DFT results

Crystal; Symmetry; Method; Remark; ΔE_mix vs. P4/mmm Ba₂ZrTiO₆ and P4/mmm Sr₂ZrTiO₆ [meV per atom]
TiZrSrBaO₆; Pmmm; optB88-vdW; doubtful: it includes the strain energy of another functional's geometry; 2.834